Calculated properties

LiMgAuIn (F-43m, no. 216) / r²SCAN / net moment: 0.00 μB per atom
YIrC (P4_2/mmc, no. 131) / r²SCAN+rVV10 / net moment: 0.00 μB per atom
K3H (Cmcm, no. 63) / r²SCAN+rVV10 / net moment: 0.00 μB per atom
Sc4Pd3Si5 (Pm, no. 6) / r²SCAN / net moment: 0.00 μB per atom